{"compound": "CsAgBr2 (1 0 0)", "space_group": "P4/nmm, no. 129", "system": "d_slab = 10.4 Å", "method": "PBEsol+D3(BJ)", "remark": "doubtful: it includes the strain energy of another functional's geometry", "surface formation energy [J m-2]": 0.35}
{"compound": "HfIrCoIn (1 1 0)", "space_group": "F-43m, no. 216", "system": "d_slab = 6.7 Å", "method": "DFT-LDA", "remark": "doubtful: it includes the strain energy of another functional's geometry", "surface formation energy [J m-2]": 1.94}
{"compound": "Ta2Mo (1 0 0)", "space_group": "P4/nmm, no. 129", "system": "d_slab = 8.0 Å", "method": "SevenNet-l3i5 (machine-learned potential)", "surface formation energy [J m-2]": 2.45}
{"compound": "Ge3C (11-20)", "space_group": "R-3m, no. 166", "system": "d_slab = 9.1 Å", "method": "MACE-MPA-0 (machine-learned potential)", "surface formation energy [J m-2]": 0.39}
{"compound": "Ti2WAl (1 1 0)", "space_group": "P4/mmm, no. 123", "system": "d_slab = 9.1 Å", "method": "DFT (PBEsol)", "surface formation energy [J m-2]": 2.43}
{"compound": "La2LuScO6 (11-20)", "space_group": "P3m1, no. 156", "system": "d_slab = 5.6 Å", "method": "hybrid DFT (HSE06)", "surface formation energy [J m-2]": 1.09}
{"compound": "Mn3Au4 (1 1 0)", "space_group": "I4/mmm, no. 139", "system": "d_slab = 7.0 Å", "method": "DFT (r2SCAN)", "remark": "not the ground state", "surface formation energy [J m-2]": 0.99}
{"compound": "Zr6AuAg (1 0 0)", "space_group": "I4/mmm, no. 139", "system": "d_slab = 9.0 Å", "method": "DFT (PBEsol)", "surface formation energy [J m-2]": 1.77}
{"compound": "Hf4Se (1 0 0)", "space_group": "I-42d, no. 122", "system": "d_slab = 16.5 Å", "method": "hybrid DFT (HSE06)", "remark": "doubtful: it includes the strain energy of another functional's geometry", "surface formation energy [J m-2]": 1.68}
{"compound": "ordered Cs0.4Li0.6I (0 1 0)", "space_group": "C2/m, no. 12", "system": "d_slab = 4.7 Å", "method": "DFT-LDA", "remark": "doubtful: it includes the strain energy of another functional's geometry", "surface formation energy [J m-2]": 0.22}
{"compound": "Sc3GeS2 (11-20)", "space_group": "P-3m1, no. 164", "system": "d_slab = 7.4 Å", "method": "HSE12+SOC", "remark": "doubtful: it includes the strain energy of another functional's geometry", "surface formation energy [J m-2]": 1.27}
{"compound": "Ca3N2 (10-11)", "space_group": "P-3m1, no. 164", "system": "d_slab = 14.8 Å", "method": "hybrid DFT (HSE06)", "surface formation energy [J m-2]": 0.73}